Within rev-vdW-DF2, La2CuGa (Pmm2) is found to have a density of states within about 0.2 eV of the Fermi energy of 0.711 states/eV per atom and an average electron speed at the Fermi level of 3.029 10⁵ m/s. Within DFT-HSE06, Au4CuGa2Y (P4/mmm) (remark: doubtful: it includes the strain energy of another functional's geometry) is found to have an enthalpy of formation of -0.4 eV atom⁻¹. Within PBEsol+U, FeCuC5N6O (I4mm) (+2.4% biaxial strain in the (001) plane) is found to have a largest local magnetic moment (spin contribution) of 0.765 μB. In4AsSb3 (Pmm2) (-1% biaxial strain in the (001) plane) was studied in DFT-r2SCAN, where its first-shell Sb bond distance (max.) equals 2.842 Å and its relative change in the (001) interplanar spacing equals 1.057 %. Within DFT-PBEsol, Al2W5 (R-3m) is found to have a bulk modulus B_0 of 226 GPa. SnZr3 (I4/mmm) was studied in DFT-PBEsol, where its ρλ figure of merit for basal-plane transport equals 11.33 10⁻¹⁶ Ω m² and its bulk resistivity × MFP, c direction equals 14.88 10⁻¹⁶ Ω m². Within N12, Ge2I6V (C2/m) is found to have a harmonic average of the effective mass of holes over crystal directions of 1.417 m_0 and a largest local magnetic moment (spin contribution) of 2.575 μB. GeSi2Sn3 (Imm2) was studied in HISS (remark: doubtful), where its calculated band-gap energy equals 0.4 eV. GeP2Sn (I-42d) was studied in DFT-PBEsol (remark: without LO-TO splitting), where its highest optical phonon frequency at Γ equals 349 cm^-1. Within DFT-r2SCAN, O8P2SrV (C2/m) is found to have a magnetization M of 0.1 μB/atom. CGaSc2Zr (P4/mmm) was studied in HSE03, where its calculated band-gap energy equals 0.0 eV. Within rVV10, CuAgAl2C2O2Cl8 (P1) (-0.75% uniaxial strain along [010]) (remark: without LO-TO splitting) is found to have a highest optical phonon frequency at Γ of 2111 cm^-1. Hf5W (P4/mmm) was studied in PET-OMat-S (machine-learned potential), where its bulk modulus B_0 equals 98 GPa. MgS3Se2Zn4 (R3m) (+3.6% uniaxial strain along [1-100], other dimensions held) was studied in PBEsol+D3(BJ), where its E_strained − E_unstrained equals 9.137 meV per atom and its uniaxial stress (tension positive) equals 3.702 GPa. bct Si (I4/mmm) (+1.5% uniaxial strain along [001], other dimensions held) was studied in DFT-r2SCAN, where its mean NN distance equals 2.360 Å, its minimum distance from Si to its nearest neighbors equals 2.360 Å and its first-shell Si bond distance (max.) equals 2.384 Å. MoV2 (I41/amd) was studied in PET-OMat-S (machine-learned potential), where its V/N equals 14 Å3/atom.